Computed values

[DFT (r2SCAN)] orthorhombic Y3Co4 (Immm): mean Bader basin volume (Y) = 16.8 Å³, mean Bader basin volume (Co) = 21.3 Å³
[DFT (r2SCAN)] orthorhombic YBi2IrO8 (Cmmm): mean Bader basin volume (Y) = 12.8 Å³, mean Bader basin volume (Bi) = 15.7 Å³, mean Bader basin volume (Ir) = 11.4 Å³, mean Bader basin volume (O) = 14.2 Å³
[DFT (r2SCAN)] alpha-sodium disulphide: mean Bader basin volume (Na) = 9.6 Å³, mean Bader basin volume (S) = 34.9 Å³
[DFT (r2SCAN)] Rb2ReF6 (P-3m1): mean Bader basin volume (Rb) = 24.1 Å³, mean Bader basin volume (Re) = 11.6 Å³, mean Bader basin volume (F) = 14.8 Å³
[DFT (r2SCAN)] hexagonal Nb2V3Si (P63/mmc): mean Bader basin volume (Nb) = 16.2 Å³, mean Bader basin volume (V) = 12.5 Å³, mean Bader basin volume (Si) = 17.8 Å³
[DFT (r2SCAN)] tetragonal Mg2NH (I41/amd): mean Bader basin volume (Mg) = 5.3 Å³, mean Bader basin volume (N) = 20.2 Å³, mean Bader basin volume (H) = 12.0 Å³
[DFT (r2SCAN)] orthorhombic TiTaCr (Imma): mean Bader basin volume (Ti) = 11.9 Å³, mean Bader basin volume (Ta) = 20.9 Å³, mean Bader basin volume (Cr) = 16.1 Å³
[DFT (r2SCAN)] monoclinic ThB12H12 (Cc): mean Bader basin volume (Th) = 26.7 Å³, mean Bader basin volume (B) = 6.6 Å³, mean Bader basin volume (H) = 10.3 Å³
[DFT (r2SCAN)] monoclinic Sr2Pd2Cu (C2/c): mean Bader basin volume (Sr) = 19.9 Å³, mean Bader basin volume (Pd) = 26.9 Å³, mean Bader basin volume (Cu) = 22.0 Å³
[r2SCAN+rVV10] monoclinic C6H6N4S2 (P21/c): mean Bader basin volume (C) = 8.9 Å³, mean Bader basin volume (H) = 4.0 Å³, mean Bader basin volume (N) = 15.4 Å³, mean Bader basin volume (S) = 23.8 Å³
[DFT (r2SCAN)] cubic ZrCoIrIn (F-43m): mean Bader basin volume (Zr) = 12.8 Å³, mean Bader basin volume (Co) = 14.3 Å³, mean Bader basin volume (Ir) = 23.1 Å³, mean Bader basin volume (In) = 16.0 Å³
[DFT (r2SCAN)] monoclinic CsSeO2Cl (P21/m): mean Bader basin volume (Cs) = 37.6 Å³, mean Bader basin volume (Se) = 18.4 Å³, mean Bader basin volume (Cl) = 33.2 Å³, mean Bader basin volume (O) = 19.8 Å³
[DFT (r2SCAN)] PbCdOCl2 (P21/c): mean Bader basin volume (Pb) = 25.5 Å³, mean Bader basin volume (Cd) = 17.0 Å³, mean Bader basin volume (O) = 13.7 Å³, mean Bader basin volume (Cl) = 29.3 Å³
[r2SCAN+rVV10] V4MoSe10 (R3m): mean Bader basin volume (V) = 9.9 Å³, mean Bader basin volume (Mo) = 13.9 Å³, mean Bader basin volume (Se) = 25.5 Å³
[DFT (r2SCAN)] monoclinic Ba8PdAu2 (C2/m): mean Bader basin volume (Ba) = 41.6 Å³, mean Bader basin volume (Pd) = 50.4 Å³, mean Bader basin volume (Au) = 50.7 Å³
[DFT (r2SCAN)] ScPd2In2 (P-3m1): mean Bader basin volume (Sc) = 11.5 Å³, mean Bader basin volume (Pd) = 22.3 Å³, mean Bader basin volume (In) = 21.7 Å³